Si(100)-p(2×2) (clean, buckled dimers), surface Si atom (bonded to 3 Si, and to O of the adsorbate; 0.4 Å below the adsorbate-free surface's top heavy atom) beside intact adsorbed Mo(CO)6, coverage 0.85 × 10¹⁴ cm⁻² by HSE06 ΔSCF on r2SCAN+rVV10 geometries (remark: its lab check passed, but had no case like this; at best metastable, as a reacted form is lower) -> core-level Si 2p3/2 binding energy (from the vacuum level of the adsorbate-free surface, calibrated to one measured line) 105.41 eV, core-level Si 2p3/2 binding-energy shift (relative to the substrate's own line) 1.12 eV
α-cristobalite SiO2(101) slab carrying 4.9 NH2 per nm² of surface by HSE06 ΔSCF on r2SCAN+rVV10 geometries (remark: its lab check passed, but had no case like this; one of several forms of this termination; the surface is metastable, as it has a lower form) -> core-level Si 2p3/2 binding energy (interior line, about 4 Å deep, from the vacuum level, calibrated to one measured line) 107.04 eV, core-level O 1s binding energy (interior line, about 4 Å deep, from the vacuum level, calibrated to one measured line) 536.30 eV
clean C54-TiSi2(001), Si atom (bonded to H and 3 Cl) of intact adsorbed SiHCl3, coverage 0.64 × 10¹⁴ cm⁻² by PBEsol ΔSCF on r2SCAN+rVV10 geometries (remark: its lab check passed, but had no case like this; the thin slab distorts; the surface is metastable, as it has a lower form; at best metastable, as a reacted form is lower) -> core-level Si 2p3/2 binding energy (from the Fermi level, calibrated to one measured line) 102.95 eV, core-level Si 2p3/2 binding-energy shift (relative to the substrate's own line) 3.80 eV
bare Mo(110) surface, Si atom (bonded to 3 H and N, and to 2 Mo of the surface) of intact adsorbed trisilylamine, coverage 0.89 × 10¹⁴ cm⁻² by r2SCAN ΔSCF on r2SCAN+rVV10 geometries (remark: its lab check passed, but had no case like this; partly dissociated, with a bond stretched by over 18%; at best metastable, as a reacted form is lower) -> core-level Si 2p3/2 binding energy (from the Fermi level, calibrated to one measured line) 100.46 eV
clean (-111) face of HfO2 in the monoclinic phase, Si atom (bonded to 4 Cl, and to O of the surface) of intact adsorbed SiCl4, coverage 0.76 × 10¹⁴ cm⁻² by r2SCAN ΔSCF on r2SCAN+rVV10 geometries (remark: its lab check passed, but had no case like this; at best metastable, as a reacted form is lower) -> core-level Si 2p3/2 binding energy (from the vacuum level of the adsorbate-free surface, calibrated to one measured line) 108.35 eV
clean (010)-oriented NiSi surface (Pnma convention, b shorter than a and c), surface Si atom (bonded to 4 Ni and Si, and to F and Mo of the adsorbate; 0.1 Å above the adsorbate-free surface's top heavy atom) beside reacted MoF6 (split into F4Mo (on Ni and Si) and 2 × F (on Si)), coverage 0.89 × 10¹⁴ cm⁻² by PBEsol ΔSCF on r2SCAN+rVV10 geometries (remark: its lab check passed, but had no case like this; the thin slab distorts; the surface is metastable, as it has a lower form; other products may be lower) -> core-level Si 2p3/2 binding energy (from the Fermi level, calibrated to one measured line) 100.06 eV, core-level Si 2p3/2 binding-energy shift (relative to the substrate's own line) 0.30 eV
amorphous Si3N4 bearing 4.3 NH2 groups and 4.3 NH groups per square nanometer, surface Si atom (bonded to 3 N, and to N of the adsorbate; 1.3 Å below the adsorbate-free surface's top heavy atom) beside intact adsorbed Mo(NMe2)4, coverage 0.86 × 10¹⁴ cm⁻² by HSE06 ΔSCF on r2SCAN+rVV10 geometries (remark: its lab check passed, but had no case like this; one small patch, and a learned potential made the glass; the surface is metastable, as it has a lower form; partly dissociated, with a bond stretched by over 18%; a bond of the surface opens) -> core-level Si 2p3/2 binding energy (from the vacuum level of the adsorbate-free surface, calibrated to one measured line) 106.11 eV, core-level Si 2p3/2 binding-energy shift (relative to the substrate's own line) 0.84 eV
clean Si-Co-Si trilayer-terminated CoSi2(111), surface Si atom (bonded to 3 Co and 3 Si, and to Al of the adsorbate; 0.1 Å below the adsorbate-free surface's top heavy atom) beside intact adsorbed AlMe3, coverage 0.91 × 10¹⁴ cm⁻² by PBEsol ΔSCF on r2SCAN+rVV10 geometries (remark: its lab check passed, but had no case like this; at best metastable, as a reacted form is lower) -> core-level Si 2p3/2 binding energy (from the Fermi level, calibrated to one measured line) 98.88 eV, core-level Si 2p3/2 binding-energy shift (relative to the substrate's own line) -0.70 eV